DFT results

When hexagonal-diamond Ge (+1% uniaxial strain along [1-100]) is calculated with vdW-DF3-opt2, the lowest optical phonon at the zone centre (negative if imaginary) is 37.20 cm⁻¹.